Simulation summary

Cd3Hg3S5Se (P1, #1), Al substitutional on Hg (site 1 of 3), 1 in 9
functional: r²SCAN
computed widest band gap in the vicinity of the Fermi level: 0.642 eV
computed electronic gap between occupied and empty levels: 0.000 eV

CuAl2O4 (I4_1/amd, #141), Si substitutional on Al, 1 in 8
functional: r²SCAN
DOS within ~0.4 eV of EF: 0.246 states/eV per atom
spin polarization P close to the Fermi level: -96.35 %
net μ_spin per cell: 3 μB
largest local spin magnetic moment μ_spin: 0.573 μB

chalcopyrite CuGaS2, Se substitutional on S, 1 in 16
functional: M05
computed widest band gap in the vicinity of the Fermi level: 2.938 eV
computed electronic gap between occupied and empty levels: 2.938 eV
measured: undoped CuGaS2 (chalcopyrite, I-42d): band gap = 2.5 eV (298 K)

Ga7AlSe7S (P3m1, #156)
functional: HSE06+D3(BJ)
computed widest band gap in the vicinity of the Fermi level: 1.715 eV
computed electronic gap between occupied and empty levels: 1.715 eV

ordered Cd0.5Zn0.5O (I-42d, #122), Ga substitutional on Zn, 1 in 8
functional: vdW-DF3-opt2
ΔE_sub: -1.19 eV

Sc2Pt7RhIn6 (Pm, #6)
functional: HSEsol
remark: doubtful: it includes the strain energy of another functional's geometry
alloy formation enthalpy from the R-3m parent compounds ScRh4In3 and ScPt4In3: 5.629 meV per atom

Ti4Co2Al5 (P2/m)
functional: rVV10
atomic volume: 15.5 A^3/atom

ordered Zr2Ge0.5Si0.5 (P4/mcc, #124), neutral Kr interstitial, 24-atom cell, from the pure elements
functional: GGA-PBEsol
formation enthalpy: 8.57 eV